We ran r2SCAN+rVV10 on C11H11N5O5 (space group P-1, triclinic) and found that its hole effective mass at 2° from the a axis is 5.0 mₑ and its effective mass of holes at 7° to the ab-plane normal is 19 mₑ.
We ran DFT (r2SCAN) on In3Au3AgPd2 (space group P-62m, hexagonal) and found that its Ag–Au nearest-neighbor distance is 2.79 Å, its Pd–Au nearest-neighbor distance is 2.79 Å and its Pd–In nearest-neighbor distance is 2.90 Å.
When Zn2CuMn (space group P4/mmm, tetragonal) is calculated with DFT (r2SCAN), the Cu–Zn nearest-neighbor distance is 2.53 Å and the Mn–Zn nearest-neighbor distance is 2.70 Å.
We ran r2SCAN shifted to the HSE06 gap on sodium germanate (space group Cmc21, orthorhombic) and found that its refractive index na at 589 nm is 1.64, its refractive index along the b axis at 589 nm is 1.62 and its index of refraction for c-polarized light (589 nm) is 1.60. Measurements on it find a refractive index of 1.59 (orthorhombic, at 589 nm, single value).
We ran r2SCAN+rVV10 on VHfTe4 (space group P2/m, monoclinic) and found that its bulk elastic modulus is 33 GPa.
When AlBiS3 (space group P21/c, monoclinic) is calculated with hybrid DFT (HSE06), the calculated smallest valence-to-conduction band separation at the same k-point is 3.05 eV, the calculated band gap including spin-orbit coupling is 2.33 eV and the calculated lowest direct bandgap including spin-orbit interaction is 2.46 eV.
When NiTiGe2 (space group P4/nmm, tetragonal) is calculated with DFT (r2SCAN), the average Bader volume per Ti atom is 10.4 Å³, the average Bader volume per Ni atom is 12.2 Å³ and the average Bader volume per Ge atom is 17.7 Å³.
When Ga3Rh8Mn4Ge (space group R-3m, rhombohedral) is calculated with DFT (r2SCAN), the average Bader volume per Mn atom is 9.9 Å³, the average Bader volume per Rh atom is 16.5 Å³, the average Bader volume per Ga atom is 11.3 Å³ and the average Bader volume per Ge atom is 12.6 Å³.